DFT results

HSE06 gives Fe7Ga (space group I4/mmm) (remark: without LO-TO splitting) a top optical phonon of 290 cm⁻¹. optB88-vdW gives trigonal Sn2PtS5Se (space group #156) an energy of formation of -0.49 eV per atom. r2SCAN predicts that monoclinic AuAlS2 (space group #13) (uniaxial strain ε = +2.25% along [001]) has a lowest optical phonon at the zone centre (negative if imaginary) of 47.49 cm⁻¹. HSE06 gives tetragonal LaYAl2 (space group #123) an energy of formation of -0.47 eV per atom. PBEsol gives ZnCuAg4 (space group C2/m) a density of states within about 0.2 eV of the Fermi level of 0.269 states/eV per atom. DSH predicts that rhombohedral Sn3GeO6 (space group #146) has a calculated band gap of 4.16 eV. HISS gives tetragonal AgCuIn2 (space group #139) a density of states within about 0.2 eV of the Fermi level of 0.259 states/eV per atom and a mean Fermi velocity of 13.19 10⁵ m/s. PBEsol+D3(BJ) predicts that rhombohedral InGa6P7 (space group #160) has a calculated band gap of 1.10 eV.